Computed values

rVV10 gives a two-dimensional crystal of monoclinic CdSbI (P21/m, #11) (1 layer) a cleavage energy of 0.3 J/m2.
rVV10 gives a two-dimensional crystal of monoclinic NbMo2SSe5 (Cm, #8) (1 layer) a cleavage energy of 0.5 J/m2.
HSE06+D3 predicts that a sheet of Zr4S7Se (Cm) (3 layers) has a cleavage energy of 0.2 J/m2.
rVV10 predicts that a two-dimensional crystal of monoclinic B7N4P3 (Cm, #8) (1 layer) has a cleavage energy of 0.4 J/m2.